CeNiRu [Pnma] was studied in the learned potential PET-OMATPES, at its own relaxed structure and not DFT's, where its volume in a learned potential, at its own relaxed structure equals 17.20 Å³ per atom, its formation energy in a learned potential, at its own relaxed structures equals -0.215 eV per atom and its energy above rivals in a learned potential, at its own relaxed structures equals 169 meV per atom.

Bi2Fe2Mo2O13 [P312] was studied in the learned potential PET-OMATPES, at its own relaxed structure and not DFT's, where its volume in a learned potential, at its own relaxed structure equals 15.20 Å³ per atom, its formation energy in a learned potential, at its own relaxed structures equals -1.660 eV per atom and its energy above rivals in a learned potential, at its own relaxed structures equals 11 meV per atom.

Within the learned potential PET-MAD, at its own relaxed structure and not DFT's, NaOsB2O6 [Pmn21] is found to have a volume in a learned potential, at its own relaxed structure of 12.43 Å³ per atom, a formation energy in a learned potential, at its own relaxed structures of -1.964 eV per atom and an energy above rivals in a learned potential, at its own relaxed structures of 78 meV per atom.

Within the learned potential PET-MAD, at its own relaxed structure and not DFT's, KPd3Se3 [Cmmm] is found to have a volume in a learned potential, at its own relaxed structure of 25.83 Å³ per atom, a formation energy in a learned potential, at its own relaxed structures of -0.603 eV per atom and an energy above rivals in a learned potential, at its own relaxed structures of 39 meV per atom.

Ta2Mo6Ir [R-3] was studied in the learned potential PET-MAD, at its own relaxed structure and not DFT's, where its volume in a learned potential, at its own relaxed structure equals 15.99 Å³ per atom, its formation energy in a learned potential, at its own relaxed structures equals -0.136 eV per atom and its energy above rivals in a learned potential, at its own relaxed structures equals 75 meV per atom.

MgAs2O6 [I-42m] was studied in the learned potential PET-MAD, at its own relaxed structure and not DFT's, where its volume in a learned potential, at its own relaxed structure equals 21.30 Å³ per atom, its formation energy in a learned potential, at its own relaxed structures equals -1.643 eV per atom and its energy above rivals in a learned potential, at its own relaxed structures equals 127 meV per atom.

Cs3KFeSe3 [P31c] was studied in the learned potential PET-OMATPES, at its own relaxed structure and not DFT's, where its volume in a learned potential, at its own relaxed structure equals 40.30 Å³ per atom, its formation energy in a learned potential, at its own relaxed structures equals -1.128 eV per atom and its energy above rivals in a learned potential, at its own relaxed structures equals 26 meV per atom.

S4Cl8O7 [P1] was studied in the learned potential PET-MAD, at its own relaxed structure and not DFT's, where its volume in a learned potential, at its own relaxed structure equals 23.29 Å³ per atom, its formation energy in a learned potential, at its own relaxed structures equals -0.733 eV per atom and its energy above rivals in a learned potential, at its own relaxed structures equals 53 meV per atom.

K3Fe2ScO6 [P-3m1] was studied in the learned potential PET-OMATPES, at its own relaxed structure and not DFT's, where its volume in a learned potential, at its own relaxed structure equals 17.00 Å³ per atom, its formation energy in a learned potential, at its own relaxed structures equals -1.988 eV per atom and its energy above rivals in a learned potential, at its own relaxed structures equals 164 meV per atom.

Within the learned potential PET-OMATPES, at its own relaxed structure and not DFT's, YFeAsN [Cmcm] is found to have a volume in a learned potential, at its own relaxed structure of 15.68 Å³ per atom, a formation energy in a learned potential, at its own relaxed structures of -0.859 eV per atom and an energy above rivals in a learned potential, at its own relaxed structures of 187 meV per atom.

Within the learned potential PET-MAD, at its own relaxed structure and not DFT's, Y3Sn2Si [Cmcm] is found to have a volume in a learned potential, at its own relaxed structure of 25.74 Å³ per atom, a formation energy in a learned potential, at its own relaxed structures of -0.837 eV per atom and an energy above rivals in a learned potential, at its own relaxed structures of 45 meV per atom.

As5S7Cl7 [P1] was studied in the learned potential PET-MAD, at its own relaxed structure and not DFT's, where its volume in a learned potential, at its own relaxed structure equals 30.56 Å³ per atom, its formation energy in a learned potential, at its own relaxed structures equals -0.276 eV per atom and its energy above rivals in a learned potential, at its own relaxed structures equals 194 meV per atom.

Within the learned potential PET-MAD, at its own relaxed structure and not DFT's, Ba4CuO5 [P2_1/m] is found to have a volume in a learned potential, at its own relaxed structure of 19.37 Å³ per atom, a formation energy in a learned potential, at its own relaxed structures of -2.361 eV per atom and an energy above rivals in a learned potential, at its own relaxed structures of 79 meV per atom.